| Formula | Space group | Case | Theory | Result |
|---|---|---|---|---|
| KBa3Zr3O8F3 | P4/nmm, No. 129 | non-spin-polarized | r2SCAN+rVV10 | theoretical band gap 3.55 eV |
| Gd16ScAl15O47 | P1 | - | DFT (r2SCAN) | energy of formation -3.54 eV/atom |
| Ti4N5 | I4/m, No. 87 | - | DFT (r2SCAN) | energy of formation -1.73 eV/atom |
| PdGe11O24 | P1 | - | r2SCANh | theoretical band gap 3.30 eV |
| LuBi3O6 | P21/m | - | r2SCAN+U | theoretical least direct gap 2.37 eV |
| La2NiGeO6 | R-3 | (10-14) surface | DFT (r2SCAN) | ionization energy 5.71 eV |
| TiAs (titanium arsenide) | P63/mmc, No. 194 | - | DFT (r2SCAN) | energy of formation -1.02 eV/atom |
| RbSiTe2 | Fmm2, No. 42 | - | DFT (r2SCAN) | bulk modulus 10 GPa |